With PBE0-D3(BJ), we obtain for the gas-phase reaction LaCp2(NH2) → LaCp2 + NH2 (remark: not checked against measurements) a reaction entropy change at 298 K, 1 bar of 147 J/(mol K).
Calculations on the etch step (*O)3SiF + HF(g) + iPrOH(g) → (*O)2SiF2 + *OH + CH3(CH(CH3)(OH))(g) (HF breaking the Si-O back bond, with iPrOH as the proton's relay) on amorphous SiO2 with 4.1 OH per nm² (at the Si that starts bonded to F at 1.58, O at 1.60, O at 1.61 and O at 1.63 Å, whose 1.61 Å bond breaks, 1.45 nm² cell) with rev-vdW-DF2//r²SCAN+rVV10 (remark: r2SCAN+rVV10 missed its lab check on barriers; a higher saddle may lie on the way; one patch of a glass that a learned potential made; one site of one small amorphous model; the reference surface relaxed to a lower form; the surface is metastable, as it has a lower form) yield an Ea (from the adsorbed state) of 1.02 eV.
With r²SCAN on HSE06 geometries, we obtain for silicon substituting for boron in cubic boron nitride (0 charge state, S = 1/2, near-C3v symmetry) (remark: this charge is never the stable one; the cell is far too small for this state) a total spin population on the B atoms of 0.71 electrons, a total spin population on the N atoms of 0.25 electrons and a total spin population on the Si atoms of 0.04 electrons.
With PBEsol + defect scattering theory, we obtain for the rearranged defect that replaces one Au with N in AlAu [P21/m] (angle between the a and c axes of 92°) (remark: not checked against measurements; less reliable, as a host atom has left its site) an isotropic average of the dilute-limit defect resistivity per at.% of 25.3 μΩ cm per at.%.
Calculations on interstitial O near the interfaces of HfO2 over SiO2 on Si(001) (0.8 Å into the Si from interface 1, the upper (001) face of Si against SiO2, bonded to 2 Si at charge 0, bonded to 2 Si at charge -2, Fermi level at the VBM of Si, against O2 molecules) with HISS (remark: one site in one model; not converged with the cell's size; its depth differs with its charge; not checked against measurements) yield an E_form(q = -1) of 1.94 eV.
Calculations on a P atom (bonded to 3 Co of the surface) of reacted PCl3 (split into P (on Co) and 3 × Cl (on Co)) on bare Co(0001) slab (adsorbed at a surface density of 1.19 × 10¹⁴ per cm²) with RPBE ΔSCF on r²SCAN+rVV10 geometries (remark: not checked against measurements; other products may be lower) yield a work-function-corrected P 2p3/2 binding energy shift vs. P with 3 bonded Cl neighbours in PCl3 vapour (Φ of the adsorbate-free surface added) of -6.84 eV.
With DFT (r2SCAN), we obtain for an O atom (bonded to 3 In and 1 Zn; 3.27 Å from the defect) at interstitial H (charge -1; as a hydroxyl; nearest metals Zn at 2.5 Å, Zn at 2.6 Å, In at 2.7 Å, In at 2.8 Å and In at 2.9 Å) in non-crystalline In-Zn oxide of metal composition In:Zn = 2:1 (remark: not checked against measurements; a learned potential made the glass; metals trap two of the electrons, and in HSE06 such forms are almost never as stable as charge +1; includes a lasting rearrangement of the glass; without the cell's charged background, about 0.2 eV higher per unit of positive charge; with the core hole its sign may differ) an initial-state ΔBE(O 1s) vs. the O mean in the defect-free film of -0.01 eV and an initial-state O 1s core-level binding energy shift relative to the same atom in the defect-free structure of -0.26 eV.
Calculations on Pca2₁ Hf0.5Zr0.5O2 with Sc on 9.38% and V on 9.38% of the cation sites (σ = 0, single SQS configuration, Hf13Zr13Sc3V3O64) with r²SCAN+rVV10 yield an average effective coordination number of V of 4.4, an average bond distance of V to its bonded neighbors of 1.813 Å, an average effective coordination number of O of 3.1 and an average bond distance of O to its bonded neighbors of 2.079 Å.
With B3LYP-D4/C-PCM with no outer waters, we obtain for [Co(C3H4N2)2(H2O)4]³⁺(aq) (octahedral, singlet, ligand bound by 2 ring N, protonated at ring N ×2; ligand, in any protonation state: pyrazole) a bond distance d(O–H) for the H with the most positive atomic charge of 0.975 Å, a zero-point energy of 666.3 kJ mol⁻¹ and a number of atoms coordinated to Co of 6.
Calculations on the ruthenium interstitial in Si2CN4 (silicon carbodiimide nitride) [Aea2] (chemical potentials referenced to the elemental phases) with r²SCAN with HSE06 band edges (remark: a lower state may be missing; not checked against measurements) yield an energy of defect formation with the Fermi level at the gap centre of 3.63 eV and a favoured charge state with the Fermi energy at the middle of the band gap of 0.00 e.
Calculations on a Ga atom (bonded to 4 O; 2.40 Å from the defect) at interstitial H (charge +1; as a hydroxyl; nearest metals Ga at 2.3 Å, Ga at 2.4 Å, Zn at 2.5 Å, Zn at 2.9 Å and Ga at 3.1 Å) in amorphous In-Ga-Zn oxide (In:Ga:Zn = 1:3:2) with HSE06 on r²SCAN geometries (remark: such values missed their lab check; a learned potential made the glass; includes a lasting rearrangement of the glass) yield a ⁷¹Ga quadrupolar coupling constant C_Q of -12.9 MHz.
Calculations on adsorbed AlI3 → adsorbed AlI2 + adsorbed I on Al/Sc-terminated Al3Sc(111) bearing 2.5 acac ligands per nm² (2.03 nm² cell, acac: acetylacetonate) with harmonic transition-state theory on RPBE//rev-vdW-DF2 (remark: the layer rearranges into a higher form than its reference, and a lower one may exist; any barrier to entering the layer is left out; may be too fast, as any rise to the separated fragments isn't counted) yield a log10(reaction probability per collision from the gas) at 300 °C, site blocking by the layer ignored of -14.6.
Calculations on a Ga atom (with a share of the trapped electrons; neighbours O at 1.84, 1.89 and 1.92 Å; nearest metal Ga at 2.38 Å; 2.28 Å from the defect) at interstitial H (charge -1; as a hydroxyl; nearest metals Ga at 2.3 Å, Ga at 2.4 Å, Ga at 2.6 Å, Ga at 2.7 Å and Zn at 3.1 Å) in non-crystalline Ga-Zn oxide of metal composition Ga:Zn = 5:1 with HSE06 ΔSCF on r²SCAN geometries (remark: not checked against measurements; a learned potential made the glass; metals trap two of the electrons; without the cell's charged background, about 0.2 eV higher per unit of positive charge) yield a XPS chemical shift ΔEb of the Ga 2p level relative to its mean in the defect-free film of -0.70 eV.
With PBEsol + Landauer transport, we obtain for Ni at the coherent twin boundary of a Σ3 (111)[1-10] symmetric tilt bicrystal of fcc Cu (Cu-site substitution, solute areal density 3.01 nm⁻²) (remark: the same calculation in r2SCAN missed its lab check on pure metals' clean boundaries; the solute hardly binds there; the solute's site lies off the boundary plane; may not be converged) a solute-induced increase in specific grain boundary resistance of 0.068 fΩ m², a resistance–area product (RA) of 0.0947 fΩ m², a mean electron reflectance of 9.54 % and a Landauer conductance per unit area of 1.008 ×10¹⁵ S/m².
Calculations on the reaction Ru(C6H6)(chd)* + O* → Ru(chd)* + cyclo[CH(O)CHCHCHCHCH]* on Ru(10-11) (chd: 1,3-cyclohexadiene) with r²SCAN+rVV10//rev-vdW-DF2 (remark: this method puts whole depositions too far uphill; an adsorbate's ring lies on the surface, and has nearly left its metal) yield a reaction energy with each species adsorbed separately of -2.37 eV.
Calculations on the band of the symmetric C-H stretch of CH3 bonded to Si (one mode per cell) at the reacting site after the step SiMe3(NMe2) → SiMe3* + NMe2* on bare (0001) surface of β-Si3N4 (computational cell 1.5 nm² in area) with DFT (PBEsol) (remark: not checked against measurements; the product may have lower forms; rough, from few k-points) yield an IR intensity per cell summed over both in-plane directions of 0.4 km/mol.
With r²SCAN ΔSCF, we obtain for the O atom (of those within 4 Å) whose 1s level changes most at an O vacancy holding one H (charge -1; with two electrons trapped on metals) in non-crystalline In-Zn oxide of metal composition In:Zn = 1:2 (remark: not checked against measurements; a learned potential made the glass; without the cell's charged background, about 0.2 eV higher per unit of positive charge; most sites may ionize in a larger cell; some sites include a lasting rearrangement of the glass; most sites are probably less stable than at charge +1) a mean O 1s core-level binding-energy shift over 24 sites (relative to the O mean in the defect-free film) of -0.21 eV, a lowest of 24 site-resolved oxygen 1s binding-energy shifts, with the oxygen mean in the defect-free film taken as zero of -1.01 eV, a highest O 1s core-level shift among 24 sites, relative to the mean O 1s binding energy of the defect-free film of 0.43 eV, an average O 1s binding energy of the 3 sites bonded to 2 In and 1 Zn minus the average for O in the defect-free film of -0.71 eV, an average O 1s binding energy of the 7 sites bonded to 2 In and 2 Zn minus the average for O in the defect-free film of 0.06 eV and an average O 1s binding energy of the 6 sites bonded to 1 In and 3 Zn minus the average for O in the defect-free film of -0.13 eV.
Calculations on an ordered monolayer of the phosphonic acid C10H6F17O3P (R-PO(OH)2 → RPO3H* + H*, R = 1H,1H,2H,2H-perfluorodecyl, H* on a surface anion) on α-Al2O3 (surface orientation (1-102), no adsorbates) (3.08 molecules/nm², 3 per cell) with rev-vdW-DF2 (remark: protons moved, so the layer isn't quite the equation's product) yield a n(gauche) for the tail bonds of 1 per cell, an average number of bonds between adsorbate and surface, Nb of 2 per molecule and an avg. bond length, adsorbate O to substrate Al of 1.83 Å.
With PBEsol at r²SCAN's lattice, we obtain for B on Ga's site next to Zn on Ga's site in zinc-blende GaAs [F-43m] (charge -1, Cs symmetry, local vibrational mode: the 3rd highest of 3) a harmonic vibrational frequency (64-site supercell, single k-point) of 474 cm-1.
With ωB97M-V/SMD//B3LYP-D4, we obtain for transition state 2 for Si-N bond breaking in the silicon nitride model cluster Si(NH2)3-NH2 by H3O⁺ in aqueous acid (no further explicit waters, etchant at 1 mol/L, associative path; at this point: Si-N breaks) a Si–N(leaving group) Wiberg bond index of 0.10, an IAO partial charge of the central Si of 1.82 e and an IAO-derived partial atomic charge on the N being displaced of -0.85 e.
Calculations on a selenium self-interstitial in zinc-blende ZnSe [F-43m] (lowest-energy configuration for each charge state) with hybrid DFT (HSE06) (remark: not checked against measurements) yield a relaxation volume in charge state +1 with the Fermi level at the valence band maximum of 32.9 Å3, a charge-state +1 relaxation volume, Fermi level pinned to the conduction band edge of 44.4 Å3, a minimum dE_f/dε over defect orientations for biaxial tensile strain in the (001) plane, q = +1, EF at the VBM of -163 meV/%, a maximum dE_f/dε over defect orientations for biaxial tensile strain in the (001) plane, q = +1, EF at the VBM of -77 meV/%, a strain derivative of the defect formation energy for uniaxial stress along [110] (tensile strain positive), charge state +1, EF at the VBM, minimum over defect orientations of -88 meV/% and a formation energy change per unit tensile strain under [110] uniaxial stress, highest value over orientations, q = +1, EF at the valence band maximum of -30 meV/%.
Calculations on a metal-ferroelectric-metal stack of (111)-oriented Pca2_1 Hf0.5Zr0.5O2 and Pt(111) electrodes at zero bias (6 cation planes thick, ordered alloy, fcc Pt strained to fit the film, abrupt single-domain model, polarization counted from cubic fluorite, with Nb in place of all the outermost cations and 1/2 O added for each outermost cation at its top interface, polarized away from the top interface, at the interface that the polarization points away from) with r²SCAN+rVV10 (remark: not checked against measurements; an electrode reconstructed; the film reconstructed here) yield an interlayer spacing between the last cation layer of the film and the first electrode layer of 3.66 Å, a corrugation of the electrode plane nearest the film of 0.20 Å, a net charge of the nearer electrode half by Bader partitioning, normalised to interface area of 1.52 e/nm², a ⟨q_Bader⟩ of the film's outermost O atoms of -1.05 e and a largest outward offset of the film's O from its terminal cation layer of 1.73 Å.
Calculations on a pair made of silver substituting for zinc and lithium substituting for zinc in wurtzite zinc monoxide (charge 0, spin 1, about Cs symmetry, nucleus: O with 3 Zn at 1.95 to 1.99 Å and 1 Ag at 2.12 Å, 2.12 Å from the atom with the most spin, mean of 2 alike) with DD-PBE0 on HSE06 geometries yield an isotropic part of the ¹⁷O hyperfine tensor of -10.6 MHz, an anisotropic part b of the ¹⁷O hyperfine interaction (A∥ = a_iso + 2b) of -11.4 MHz, a ¹⁷O NQCC of -2.13 MHz and a spin density integrated over the atom's Voronoi cell of 0.170 electrons.
With DFT (r2SCAN), we obtain for O_i near the a-HfO2/a-Al2O3 interface (in amorphous Al2O3, 4.9 Å away from interface 1, relaxed coordination 2 × Al + 1 × O in charge state 0 and 3 × Al in charge state -2) (remark: one site in one model; the defect moves or rebonds away from this site; not converged with the cell's size; its depth differs with its charge; the same calculation in HSE06 missed its lab check) a (0/-2) charge transition level above the VBM of amorphous HfO2 of 1.29 eV.